Simulation summary

Hf3Rh2Co (space group #123), iridium substitutional on rhodium (Ir(Rh)), 25% Ir
functional: HISS
density of states within about 0.4 eV of the Fermi level: 0.369 states/eV per atom
spin polarisation near the Fermi level: 51.62 %
net spin moment of the cell: 5.338 μB
largest spin moment on one atom: 1.847 μB

MgLa3O (space group #221), neutral lanthanum-site vacancy (V(La)), 40-atom cell
functional: r²SCAN+SOC
density of states within about 0.4 eV of the Fermi level: 0.845 states/eV per atom

Mg6RhPt (space group #12), neutral antisite magnesium on the rhodium sublattice (Mg(Rh)), 32-atom cell
functional: r2SCAN
density of states within about 0.4 eV of the Fermi level: 0.332 states/eV per atom

Ge7C (space group #6)
functional: GFN1-xTB (tight binding)
density of states within about 0.4 eV of the Fermi level: 0.120 states/eV per atom

Hf2TaTe6 (space group #12)
functional: SCAN+rVV10
density of states within about 0.4 eV of the Fermi level: 0.423 states/eV per atom

Nb2WReSe8 (space group Pmm2), Bi substituting for Re, 1 in 4
functional: r²SCAN+D3(BJ)
remark: doubtful
density of states within about 0.4 eV of the Fermi level: 0.308 states/eV per atom
net spin moment of the cell: 5.991 μB
largest spin moment on one atom: 0.521 μB

Mg4Sc3Ag (space group #123), cadmium substitutional on scandium (Cd(Sc)) (14-fold site), 1 in 12
functional: PBEsol
density of states within about 0.4 eV of the Fermi level: 0.807 states/eV per atom

La6Ni6Au6Sn11Sb (space group #35)
functional: r²SCAN+SOC
density of states within about 0.4 eV of the Fermi level: 0.393 states/eV per atom

YAgAl (space group P31m), Pb substituting for Ag (next to 6 Al and 3 Y), 1 in 9
functional: HSE06
density of states within about 0.4 eV of the Fermi level: 0.360 states/eV per atom

Ti6PtIn (space group #200), neutral antisite indium on the titanium sublattice (In(Ti)), 32-atom cell
functional: r²SCAN+D3(BJ)-ATM
density of states within about 0.4 eV of the Fermi level: 1.075 states/eV per atom

PdNiGe (space group P4/nmm), Au substituting for Ge, 1 in 8
functional: r2SCAN
density of states within about 0.4 eV of the Fermi level: 0.368 states/eV per atom

Ir3Ni4 (space group #139)
functional: GAM
density of states within about 0.4 eV of the Fermi level: 1.633 states/eV per atom

Zr5Ge3 (space group P63/mcm), Cr substituting for Ge, 16.7% Cr
functional: PBEsol
density of states within about 0.4 eV of the Fermi level: 0.774 states/eV per atom

LaIrPdSb2 (space group Cmme), P substituting for Sb (4-fold site), 1 in 12
functional: mBEEF
density of states within about 0.4 eV of the Fermi level: 0.412 states/eV per atom

Mg14InBi (space group #123), neutral antisite bismuth on the magnesium sublattice (Bi(Mg)) (site 3 of 5), 32-atom cell
functional: LDA
density of states within about 0.4 eV of the Fermi level: 0.389 states/eV per atom

YIrAsO (space group P4/nmm), neutral Ir vacancy, 32-atom cell
functional: HSE06
density of states within about 0.4 eV of the Fermi level: 0.243 states/eV per atom

In2AlTe4 (space group #121)
functional: HSE06
density of states within about 0.4 eV of the Fermi level: 0.295 states/eV per atom

Sc5Si2Te (space group Fmmm), I substituting for Te, 1 in 4
functional: HSE06
density of states within about 0.4 eV of the Fermi level: 0.872 states/eV per atom

Y2CoNiB2N2 (space group #115), neutral antisite cobalt on the nitrogen sublattice (Co(N)), 32-atom cell
functional: HSE06
density of states within about 0.4 eV of the Fermi level: 0.253 states/eV per atom

Sc2C (space group #166)
functional: HSE06
remark: doubtful: the average over energy may be far from the value at the Fermi level itself, and can even change the other way
density of states within about 0.4 eV of the Fermi level: 0.321 states/eV per atom

IrPtCuAl (space group F-43m), Au substituting for Pt, 1 in 8
functional: PBEsol
density of states within about 0.4 eV of the Fermi level: 0.374 states/eV per atom

Cd2Ir2Al3Sn (space group #8)
functional: r2SCAN
density of states within about 0.4 eV of the Fermi level: 0.332 states/eV per atom
energy of mixing from CdIrSn2 and CdIrAl2 in the Cmcm structure: -14.07 meV/atom

CaCo2BP (space group #107), palladium substitutional on cobalt (Pd(Co)), 1 in 10
functional: AM05
density of states within about 0.4 eV of the Fermi level: 0.462 states/eV per atom

In7Sn5 (space group #25)
functional: mBEEF
density of states within about 0.4 eV of the Fermi level: 0.442 states/eV per atom

SnPt2S2Se4 (space group #8), neutral selenium-site vacancy (V(Se)) (site 1 of 4), 36-atom cell
functional: rVV10
remark: doubtful: the average over energy may be far from the value at the Fermi level itself, and can even change the other way
density of states within about 0.4 eV of the Fermi level: 0.308 states/eV per atom

Pd3Tl2S2 (space group #166), germanium substitutional on thallium (Ge(Tl)) (8-fold site), 1 in 8
functional: PBEsol
density of states within about 0.4 eV of the Fermi level: 0.497 states/eV per atom

Rh3Ni2 (space group #139), neutral rhodium-site vacancy (V(Rh)) (next to 4 Ni and 8 Rh), 25-atom cell
functional: HSE06
remark: doubtful: the cells may be in different spin or electronic states, so their differences needn't come from the stated change
density of states within about 0.4 eV of the Fermi level: 0.954 states/eV per atom

Zr2Ta3WC6 (space group #164), neutral zirconium-site vacancy (V(Zr)), 36-atom cell
functional: r2SCAN
density of states within about 0.4 eV of the Fermi level: 0.237 states/eV per atom

Fe5GaAl2 (space group #139), neutral antisite aluminum on the gallium sublattice (Al(Ga)), 32-atom cell
functional: HSE06
density of states within about 0.4 eV of the Fermi level: 0.327 states/eV per atom
spin polarisation near the Fermi level: -28.69 %
net spin moment of the cell: 49.63 μB
largest spin moment on one atom: 2.791 μB

ZrSn3S6Te2 (space group #8), phosphorus substitutional on sulfur (P(S)) (site 2 of 4), 1 in 12
functional: r²SCAN+SOC
density of states within about 0.4 eV of the Fermi level: 0.172 states/eV per atom

TaW3Se5Te3 (space group #156), neutral interstitial selenium (Se(i)), 48-atom cell
functional: r²SCAN+rVV10
remark: doubtful: the cells may differ in a second way, such as a distortion that only some of them made, so their differences needn't come from the stated change
density of states within about 0.4 eV of the Fermi level: 0.350 states/eV per atom

Sr3Rh2Zn (space group #167)
functional: HSEsol
remark: doubtful: the average over energy may be far from the value at the Fermi level itself, and can even change the other way
density of states within about 0.4 eV of the Fermi level: 0.356 states/eV per atom